DFT results

| compound | case | functional | remark | result |
|---|---|---|---|---|
| Al(111) (clean surface) | ordered monolayer of the phosphonic acid C11H25O3P (R-PO(OH)2 → RPO3H* + ½ H2, R = undecyl), 3.63 × 10¹⁴ molecules/cm², 1 per cell | rev-vdW-DF2 | this kind of calculation missed its lab check; such changes were mostly too negative; a thicker slab binds a little more weakly | change in work function after coating (Δφ) -1.55 eV |
| bare w-ZnO(10$\bar{1}$0) | ordered monolayer of the alcohol C12H26O (R-OH → RO* + H*, R = dodecyl, H* on a surface anion), 2.98 × 10¹⁴ molecules/cm², 1 per cell | BEEF-vdW on rev-vdW-DF2 geometries | this kind of calculation missed its lab check; such changes were mostly too negative | WF shift vs. uncoated substrate (flat-band vacuum-level step) -0.67 eV |
| bare (110)-oriented NiAl surface | ordered monolayer of the thiol C6H6S (R-SH → RS* + ½ H2, R = phenyl), 4.33 × 10¹⁴ molecules/cm², 2 per cell | rev-vdW-DF2 | this kind of calculation missed its lab check; such changes were mostly too negative | change in work function after coating (Δφ) -1.55 eV |
| Ir(111) (clean surface) | ordered monolayer of the phosphonic acid C2H7O3P (R-PO(OH)2 → RPO3H* + ½ H2, R = ethyl), 4.49 × 10¹⁴ molecules/cm², 2 per cell | optB88-vdW on rev-vdW-DF2 geometries | this kind of calculation missed its lab check; such changes were mostly too negative; noisy by about 0.05 eV | change in work function after coating (Δφ) -2.38 eV |